Calculations on FeCr₂Se₄(110) [#12] (6.8 Å thick film) with r²SCAN yield a DOS near E_F (about ±0.2 eV) of 0.437 states/eV per atom, a near-E_F spin polarization of 22.29 % and a largest local spin magnetic moment μ_spin of 3.330 μ_B.
With HSE, we obtain for Cs2AgAs [Cmcm] a V/N of 37.7 A^3/atom.
Calculations on Pt substituting for Pd (12-fold site) in Pd7SnP2 [Fmmm] (1 in 21) with r²SCAN yield an a of 5.610 Å, a unit-cell edge length b of 5.663 Å, a c of 19.57 Å, a ⟨d⟩ from the doped site to its 12 NNs of 2.861 Å and an atomic volume change ΔΩ/Ω_0 of 0.108 %.
With r²SCAN, we obtain for Sn substituting for Al in InAlPAs [I212121] (1 in 8) an a of 5.842 Å, a unit-cell edge length b of 5.843 Å, a c of 11.54 Å, a ⟨d⟩ from the doped site to its 4 NNs of 2.609 Å and an atomic volume change ΔΩ/Ω_0 of 1.991 %.
With EAM (force field), we obtain for Ag₃Al₄(0001) [#166] (15.2 Å thick film) an E_surf of 0.81 J/m².
With GGA-PBEsol, we obtain for Ti₄MnCo₅(110) [#123] (8.3 Å thick film) a ⟨d_NN⟩ of 2.416 Å, a distance between the top and bottom atomic planes of the slab of 6.392 Å and a shortest interatomic distance of 2.283 Å.
With PET-OMAD-S (machine-learned potential), we obtain for a neutral Sn-on-Zn antisite in TiNbZnSn [#47] (relative to the pure elements, supercell of 32 atoms) an energy of formation of 0.57 eV.
With optB88-vdW, we obtain for Rb₂MoO₂S₂(001) [#15] (4.2 Å thick film) an ionisation energy of 5.54 eV.